DFT results

A surface Zn atom (bonded to 4 O; 1.2 Å below the adsorbate-free surface's top heavy atom; one of 5 alike) beside reacted SiHMe3 (split into C3H9Si (on O) and H (on Zn)) on hydroxylated wurtzite ZnO(0001), with 5.6 bridging OH per nm² (coverage 0.92 per nm²) was studied in r²SCAN+rVV10 (remark: the slab has an unscreened polarization field; other products may be lower), where its Zn-O bond length (min) equals 1.97 Å and its largest bond length d(Zn–O) equals 2.08 Å.